First-principles data

Q: What does DD-PBE0 on HSE06 geometries give for Y replacing Hf in orthorhombic HfO2 [Pca21, orthorhombic] (charge 0, spin 1/2, about C1 symmetry, nucleus: Hf with 7 O at 2.05 to 2.20 Å, 3.18 Å from the atom with the most spin) (remark: a lower, rearranged state exists; the defect's images may have set the spin's place; the electron may be partly the host's own; the isotropic part lacks core polarization)?
A: The isotropic ¹⁷⁷Hf hyperfine coupling a is -7.00 MHz and the axial ¹⁷⁷Hf hyperfine coupling b (A∥ = a + 2b) is -0.25 MHz.